Within r²SCAN, YOs [No. 221] is found to have a mean atomic volume of 20 Å3/atom.
The (001) facet of YHfTaO6 [No. 14] (against: SiC) was studied in band alignment (HSE06, as a correction to r2SCAN) (remark: about 0.3 eV less on a face of like energy), where its minimum band offset relative to cubic SiC at the most stable surface (HSE06) equals 1.81 eV.
Hf2O2SeS [No. 4] was studied in r²SCAN, where its density equals 8.76 g/cm^3, its ΔE vs. competing phases equals 37 meV per atom and its crystal binding energy relative to isolated atoms equals 6.69 eV/atom.
Within r²SCAN, Zr3Os3GeP2 [P-62m] is found to have a mean atomic volume of 16 Å3/atom.
NaTa(BO3)2 [No. 148] was studied in r²SCAN, where its mean atomic volume equals 11 Å3/atom.
The (111) surface of FeNiGa6 [Pmn21] was studied in RPBE (remark: relaxed again to a volume 8% larger than its try's), where its RPBE adsorption energy of H equals -0.34 eV.
Within r²SCAN, the (110) facet of NbNiAl [No. 216] (without spin polarization) is found to have a WF of 4.2 eV.
Within r²SCAN, SrNb3Cl3F6 [No. 12] is found to have a shear modulus μ of 13 GPa and an elastic modulus of 34 GPa.